| formula | symmetry | experiment | functional | result |
|---|---|---|---|---|
| cesium vanadium trichloride | P6_3/mmc | ordered moment = 1.9 μB (CsNiCl3 type, single crystal, for V, extrapolated to 0 K) | r²SCAN | highest magnetic moment on any atom 2.39 μB; saturation magnetic polarisation Js 0.00 T |
| Li5Co3O8 | P2/m | - | r2SCAN+U | highest magnetic moment on any atom 0.93 μB; saturation magnetic polarisation Js 0.00 T; energy change from FM to the most stable non-FM ordering -2 meV per magnetic atom |
| Ba3Mn2O5Br | P4/mmm | - | r2SCAN+rVV10 | highest magnetic moment on any atom 3.52 μB; saturation magnetic polarisation Js 0.00 T; absolute spin polarisation at the Fermi level 0.0 %; energy change from FM to the most stable non-FM ordering -82 meV per magnetic atom |
| Cs2FeVO5 | P2_1 | - | r²SCAN | highest magnetic moment on any atom 3.53 μB; saturation magnetic polarisation Js 0.00 T; energy change from FM to the most stable non-FM ordering -287 meV per magnetic atom |